{"compound": "amorphous SiO2 with a methylated surface, used as a model of SiOCH, having 2.8 Si-CH3 and 1.4 OH per square nanometer", "system": "reaction O-H* + RuCp2 → O-Ru(C5H5)* + CpH (RuCp2 = bis(cyclopentadienyl)ruthenium) at a full inhibitor layer of acetic acid (bound by AcOH + OH* → C2H3O2* + H2O; 0.7 per nm²), 1.45 nm² surface unit cell", "method": "rev-vdW-DF2//r2SCAN+rVV10", "remark": "not checked against measurements; one patch of a glass that a learned potential made; the slab may have a lower form", "transition-state energy (relative to the separated reactants) [eV]": 1.96, "activation barrier (from the adsorbed state) [eV]": 2.46, "shift of the transition-state energy by the inhibitor (inhibited less uninhibited surface, each at its best site) [eV]": 0.59, "reaction energy (from the separated reactants to the adsorbed products) [eV]": 1.12, "reaction energy (from the separated reactants to the separated products) [eV]": 2.58}
{"compound": "clean (0001) facet of Ru", "system": "reaction [C4H7O]* + Hf(NMe2)4 → NMe2* + [C4H7O]Hf(NMe2)3* (Hf(NMe2)4 = tetrakis(dimethylamido)hafnium) at a full inhibitor layer of butanal (bound by butanal → C4H7O* + ½ H2; 3.8 per nm²), less one molecule per cell,, 1.57 nm² surface unit cell", "method": "r2SCAN+rVV10", "remark": "not checked against measurements; from a constrained structure, not a true saddle", "transition-state energy (relative to the separated reactants) [eV]": -0.53, "activation barrier (from the adsorbed state) [eV]": 0.63}